1. alpha-quartz SiO2 in P3221, B on Si's site next to interstitial Na, charge +1, spin 1/2, about C1 symmetry: PBEsol on HSE06 geometries (remark: not fully relaxed) total spin population on the B atoms 0.00 electrons, total spin population on the Na atoms 0.00 electrons, total spin population on the O atoms 1.01 electrons, total spin population on the Si atoms -0.01 electrons
2. BN in F-43m, Be on B's site next to interstitial H, charge -1, spin 1/2, about C3v symmetry: PBEsol on HSE06 geometries (remark: this charge is never the stable one) total spin population on the B atoms 0.20 electrons, total spin population on the Be atoms 0.01 electrons, total spin population on the H atoms 0.41 electrons, total spin population on the N atoms 0.38 electrons
3. beta-Si3N4 in P63/m, B on Si's site next to Si on N's site, charge +1, spin 1/2, on the N site with 3 Si at a mean 1.73 Å, about C1 symmetry: DD-PBE0 on HSE06 geometries total spin population on the B atoms 0.14 electrons, total spin population on the N atoms 0.40 electrons, total spin population on the Si atoms 0.46 electrons
4. 3C-SiC in F-43m, B on C's site next to B on C's site, 3C polytype, charge -1, spin 1/2, about C2v symmetry: DD-PBE0 on HSE06 geometries total spin population on the B atoms 0.46 electrons, total spin population on the C atoms 0.26 electrons, total spin population on the Si atoms 0.27 electrons